Calculated properties

1. gaseous CrO2(OH)(OtBu), name: (tert-butoxo)(hydroxo)dioxochromium: binary-encounter-Bethe (BEB) theory on Hartree-Fock orbitals with an ωB97M-V threshold (remark: not checked against measurements; its ionization threshold is unsure) total electron-impact ionization cross section at 12 eV 0.124 Å², total electron-impact ionization cross section at 15 eV 0.756 Å², total electron-impact ionization cross section at 20 eV 3.94 Å², total electron-impact ionization cross section at 30 eV 9.71 Å², total electron-impact ionization cross section at 50 eV 15.4 Å², total electron-impact ionization cross section at 70 eV 17.3 Å²
2. amorphous In-Zn oxide (In:Zn = 1:3), Zn atom (bonded to 4 O at 1.89 to 2.00 Å), defect-free, quenched sample 7: r2SCAN with semicore states (remark: such values missed their lab check; a learned potential made the glass) quadrupole coupling C_Q of ⁶⁷Zn -16.4 MHz
3. molybdenum phosphide (MoP) in P-6m2, WC-type structure, in shear on (0001) along [2-1-10], other stresses relaxed: DFT (r2SCAN) (remark: not checked against measurements; approximate; only a few wavevectors were tested) true stress at the first instability (an elastic one) 26.2 GPa, engineering shear strain at the first instability 21.2 %
4. one F atom on free-standing graphene with a six-atom hole (one ring) whose 6 rim atoms each carry one F, where it lands: RPBE-D3(0) on r2SCAN+rVV10 geometries net spin moment 0.93 μB
5. amorphous indium-gallium oxide (1:5 In:Ga), O atom (bonded to 1 In and 2 Ga; 3.69 Å from the defect) at an O vacancy holding two H (charge +2; as one H on metal and a hydroxyl; the missing O was bonded to 3 Ga; nearest metals Ga at 1.9 Å, Ga at 1.9 Å, Ga at 3.1 Å, Ga at 3.8 Å and Ga at 3.9 Å): DFT (r2SCAN) (remark: such values missed their lab check; a learned potential made the glass) quadrupole coupling C_Q of ¹⁷O 6.38 MHz, field-gradient asymmetry η 0.58
6. amorphous In-Zn oxide (In:Zn = 5:1), O atom (bonded to 3 In; 3.28 Å from the defect) at an O vacancy holding one H (charge +1; as H on metal; the missing O was bonded to 4 In; nearest metals In at 2.0 Å, In at 2.4 Å, In at 2.5 Å, In at 2.7 Å and Zn at 3.1 Å): DFT (r2SCAN) (remark: such values missed their lab check; a learned potential made the glass) quadrupole coupling C_Q of ¹⁷O 5.03 MHz, field-gradient asymmetry η 0.71
7. interstitial Ta in amorphous InGaZnO4, Fermi level at mid-gap: PBEsol on r2SCAN geometries (remark: not checked against measurements; a learned potential made the glass; the cell was lower at charge +4, which isn't counted) most stable charge state 5 e
8. the reaction CCCC* → CCC* + C* on Al/Co-terminated CoAl(110): optB88-vdW//rev-vdW-DF2 (remark: not checked against measurements; the program warned about an electronic state) reaction energy (each species adsorbed separately) -0.02 eV